SrHfPt(001) [P4/nmm], Sr-terminated, with Pt beneath by r2SCAN => surface energy 0.41 J/m²